Calculated properties

tetragonal In7As6Sb in I-4m2, Sn-for-In substitution (Sn_In) (site 4 of 4), 14.3% Sn
functional: GGA-PBEsol
theoretical energy of the lowest unoccupied state relative to the highest occupied state: 0.000 eV

orthorhombic K2SbNbO6 in Pmm2, neutral Sb vacancy (V_Sb), 40-atom cell, from the pure elements
functional: WC
remark: doubtful: it includes the strain energy of another functional's geometry
formation enthalpy: 10.73 eV

NbRe3S4Te4 in R3m, neutral S-on-Re antisite defect, 24-atom cell, μi = μi(pure element)
functional: GGA-PBE
remark: doubtful: it includes the strain energy of another functional's geometry
formation enthalpy: 2.89 eV

tetragonal ordered Hf0.5Ti0.5O2 in I-4m2, Ta-for-Ti substitution (Ta_Ti), 1 in 5
functional: WC
remark: doubtful
total magnetic moment per cell: 0.123 Bohr magnetons
maximum site-projected spin moment: 0.029 Bohr magnetons

monoclinic In3P2As in Cm, neutral In vacancy (V_In) (next to 2 As and 2 P), 30-atom cell
functional: GGA-PBE
avg. 1NN radial relaxation around the defect (+ outward, − inward): -0.249 Å
largest host-atom relaxation distance: 0.393 Å

triclinic ordered K0.5Li0.5NbO3 in P1
functional: GGA-PBE
theoretical largest spacing between adjacent energy levels near the Fermi level: 4.010 eV
theoretical energy of the lowest unoccupied state relative to the highest occupied state: 4.010 eV

cubic ordered Hf0.75Ti0.25C in Pm-3m, N-for-C substitution (N_C) (next to 4 Hf and 2 Ti), 1 in 16
functional: GGA-PBEsol
substitutional energy: -2.35 eV

trigonal NbMoCN in P3m1, neutral Nb vacancy (V_Nb), 36-atom cell
functional: GGA-PBE
density of states N(E) averaged over approximately EF ± 0.4 eV: 0.302 states/eV per atom

monoclinic ordered YTa0.5Nb0.5O4 in C2
functional: GGA-PBE
volume per atom: 12.6 Å³ per atom

monoclinic TaSn2S5Se in Cm, 2D sheet, 2 layers
functional: PBE+D3(BJ)
WF: 5.76 eV

MnP-type PdSi (001) in Pnma, 12.1 Å film
functional: GGA-PBE
density of states N(E) averaged over approximately EF ± 0.2 eV: 0.419 states/eV per atom

monoclinic ordered W0.5Mo0.5Si2 (100) in C2/m, 11.8 Å film
functional: GGA-PBE
WF: 4.49 eV

RuPtAl2 in Fm-3m, Ga substituting for Al, 25% Ga
functional: GGA-PBEsol
density of states N(E) averaged over approximately EF ± 0.4 eV: 0.373 states/eV per atom

trigonal HfTaNbC3 in P3m1
functional: GGA-PBE
density of states N(E) averaged over approximately EF ± 0.2 eV: 0.276 states/eV per atom

monoclinic ordered AgGaSe0.5S1.5 in C2
functional: PET-MAD-S 1.6 (machine-learned potential)
volume per atom: 22.3 Å³ per atom

monoclinic Na2PS3 (110) in C2/m, 5.6 Å film
functional: GGA-PBEsol
VBM depth below vacuum: 4.99 eV

tetragonal Fe2As in P4/nmm
functional: GGA-PBE
density of states N(E) averaged over approximately EF ± 0.2 eV: 0.899 states/eV per atom
spin polarization around the Fermi energy: -68.31 %
maximum site-projected spin moment: 2.490 Bohr magnetons
measured: ordered moment = 1.28 μB (Cu2Sb type, for Fe, site M(I))

rock-salt ScN (001), 9.0 Å film
functional: GGA-PBE
VBM depth below vacuum: 3.53 eV

trigonal ordered SnSi1.5Ge0.5C2 in P3m1, N-for-C substitution (N_C) (next to 3 Si and 1 Sn), 1 in 16
functional: GGA-PBEsol
density of states N(E) averaged over approximately EF ± 0.4 eV: 0.133 states/eV per atom

Li4Cd2SnGeS8 in Pm
functional: PET-OMAD-S (machine-learned potential)
enthalpy of formation: -0.87 eV atom⁻¹

trigonal HfSe2 in P-3m1, neutral Hf vacancy (V_Hf), under -1.5% of biaxial strain in the (0001) plane, 27-atom cell
functional: PBE+D3(BJ)
theoretical largest spacing between adjacent energy levels near the Fermi level: 0.258 eV
theoretical energy of the lowest unoccupied state relative to the highest occupied state: 0.000 eV
measured: undoped HfSe2 (CdI2 type, P-3m1): band gap = 1.13 eV (indirect, optical absorption)

cubic EuTe (001) in Fm-3m, 15.9 Å film
functional: GGA-PBEsol
average nearest-neighbor distance ⟨dNN⟩: 3.155 Å
height difference between the highest and lowest nuclei in the film: 12.95 Å
shortest nearest-neighbor distance: 3.108 Å

PtS in P42/mmc, (101) surface, 12.1 Å film
functional: GGA-PBEsol
surface energy per unit area: 0.90 J/m2

orthorhombic ordered PTa0.5Nb0.5O4 in Immm
functional: GGA-PBE
volume per atom: 9.8 Å³ per atom

trigonal In2AlSb3 (11-20) in P3m1, 9.1 Å film
functional: PBE0@PBE
EA: 3.40 eV

trigonal SrMg2CO (11-20) in P3m1, 3.7 Å film
functional: vdW-DF-cx
EA: 2.12 eV

VPtSi in F-43m, (110) surface, 10.2 Å film
functional: GGA-PBEsol
remark: doubtful
surface energy per unit area: 1.92 J/m2

orthorhombic TaNbWP3 in Amm2
functional: SevenNet-0 (machine-learned potential)
enthalpy of formation: -0.77 eV atom⁻¹

monoclinic Sn2PtS2Se4 in Cm
functional: PET-OMAD-S+D3(BJ) (machine-learned potential)
lowest Γ-point phonon frequency excluding acoustic modes (imaginary reported as negative): 63.02 cm-1

VNbO4 in P-421m
functional: RPBE
remark: doubtful: it includes the strain energy of another functional's geometry
enthalpy of formation: -2.40 eV atom⁻¹

AlCu in P-6m2, neutral Cu vacancy, 36-atom cell
functional: GGA-PBE
remark: doubtful
density of states N(E) averaged over approximately EF ± 0.4 eV: 0.232 states/eV per atom

trigonal In6As2PSb3 in P31m
functional: PET-OMAD-S (machine-learned potential)
enthalpy of formation: -0.10 eV atom⁻¹